{"compound": "Sc₂WO₆", "space_group": "No. 136", "method": "r²SCAN", "temperature derivative of the energy gap at 300 K [meV/K]": -0.33, "band gap ZPR [meV]": -516, "band-gap renormalisation ΔEg at T = 300 K [meV]": -558, "temperature-induced bandgap shift from 0 K to 300 K [meV]": -42, "average high-frequency dielectric constant ε∞": 5.10}
{"compound": "GaAl7O12", "space_group": "R-3", "method": "r²SCAN", "temperature derivative of the energy gap at 300 K [meV/K]": -0.81, "band gap ZPR [meV]": -832, "band-gap renormalisation ΔEg at T = 300 K [meV]": -935, "temperature-induced bandgap shift from 0 K to 300 K [meV]": -103, "average high-frequency dielectric constant ε∞": 3.20}
{"compound": "perovskite SrBiO₃", "method": "r²SCAN", "electron-phonon contribution to the band gap temperature coefficient at 300 K (fixed lattice) [meV/K]": -0.34, "band gap ZPR at fixed lattice parameters [meV]": -254, "constant-volume vibrational band-gap renormalisation at 300 K [meV]": -292}
{"compound": "Mg₂CdSeS₂", "space_group": "No. 36", "method": "r²SCAN", "temperature derivative of the energy gap at 300 K [meV/K]": -0.91, "band gap ZPR [meV]": -175, "band-gap renormalisation ΔEg at T = 300 K [meV]": -357, "temperature-induced bandgap shift from 0 K to 300 K [meV]": -182, "average high-frequency dielectric constant ε∞": 4.50}